Calculated properties

- Rb₂CuNi₃F₁₂ [R-3m]: r²SCAN+U nearest-neighbour bond length d(Cu–F) 1.89 Å, nearest-neighbour bond length d(Ni–F) 1.91 Å, nearest-neighbour bond length d(Rb–F) 3.05 Å
- Ca₂MnN₃ [C2/c]: r²SCAN nearest-neighbour bond length d(Mn–N) 1.73 Å, nearest-neighbour bond length d(Ca–N) 2.41 Å